Simulation summary

cubic MoW3 (Fm-3m) by PBEsol+DMFT → largest screened d-shell local moment in the paramagnetic phase 0.061 Bohr magnetons, maximum instantaneous local moment of a d shell 1.712 Bohr magnetons, mass enhancement m*/m 1.026
monoclinic Mn2Al5Cd7 (C2) by PBEsol+DMFT → largest screened d-shell local moment in the paramagnetic phase 2.464 Bohr magnetons, maximum instantaneous local moment of a d shell 2.908 Bohr magnetons